orthorhombic AlKO2 (+1.6% biaxial strain in (001), no Poisson relaxation) was studied in LDA, where its strain-induced change in total energy equals 3.406 meV per atom and its ⟨σ∥⟩ (tension positive) equals 2.385 GPa.